Calculated properties

V2MnFe [P4/mmm], (110) surface, 8.0 Å film; DFT-PBEsol; net magnetization 0.1 μ_B/atom
NiFe [R-3m], (10-10) surface, 4.3 Å film; DFT-PBEsol; net magnetization 1.8 μ_B/atom
MgCuAl2, (001) film, about 14 Å thick, with Ti for the outermost Al; DFT (LDA); net magnetization 0.1 μ_B/atom
MnC2O6 [P2_1/c, No. 14]; LDA+U; net magnetization 0.3 μ_B/atom
dhcp Co [P6_3/mmc, No. 194], (0001) face, 13.9 Å thick; DFT-r2SCAN; net magnetization 1.8 μ_B/atom
MnBi2Te4 [R-3m, No. 166]; PBE+U; net magnetization 0.7 μ_B/atom
Fe5Co [Cmmm, No. 65]; DFT-PBE; net magnetization 2.2 μ_B/atom
CrFeTe2 [P-3m1], (10-10) surface, 3.5 Å film; DFT-PBE; net magnetization 1.5 μ_B/atom
Ba2CoMnO5 [P4/mmm]; LDA+U; net magnetization 0.8 μ_B/atom
CoPtNi [P4/nmm, No. 129], (100) face, 6.6 Å thick; DFT-PBEsol; net magnetization 1.0 μ_B/atom
FeTe2, (010) film, about 9 Å thick, with selenium in place of the outermost tellurium; DFT (LDA); net magnetization 0.3 μ_B/atom
orthorhombic CrVO4 [Cmcm, No. 63]; DFT (LDA); net magnetization 0.5 μ_B/atom
Mn3Fe2Pt3Ni4 [Pm, No. 6]; DFT-PBEsol (remark: not the ground state); net magnetization 1.3 μ_B/atom
FePt, (110) film, about 8 Å thick, with nickel in place of the outermost iron; WC; net magnetization 1.1 μ_B/atom
MoNiSi, (110) film, thickness ≈ 10 Å, indices referred to the ordered cell; DFT-PBE; net magnetization 0.3 μ_B/atom
WCo [P-6m2, No. 187], (11-20) face, 8.1 Å thick; DFT-PBEsol; net magnetization 0.3 μ_B/atom
CoFe [P-6m2, No. 187], (11-20) face, 6.2 Å thick; DFT-r2SCAN; net magnetization 2.4 μ_B/atom
TiVTe4 [P2/m, No. 10]; DFT (LDA); net magnetization 0.2 μ_B/atom
RuFe2Ni [P4/mmm, No. 123], (110) face, 4.2 Å thick; DFT-PBE (remark: doubtful: the cells may differ in a second way, such as a distortion that only some of them made, so their differences needn't come from the stated change); net magnetization 1.5 μ_B/atom
Fe2As [P4/nmm, No. 129], (100) face, 7.1 Å thick; WC; net magnetization 1.4 μ_B/atom
MnZnTe2 [Pnnm], (001) surface, 6.3 Å film; DFT-PBE; net magnetization 0.9 μ_B/atom
molysite (FeCl3) [R-3], sheet, 2 layers; rVV10 (remark: not the ground state); net magnetization 1.2 μ_B/atom
LiAgReI6 [R3, No. 146]; DFT (LDA); net magnetization 0.3 μ_B/atom
Rh3Co7Ru2 [P321, No. 150]; DFT-PBEsol; net magnetization 0.7 μ_B/atom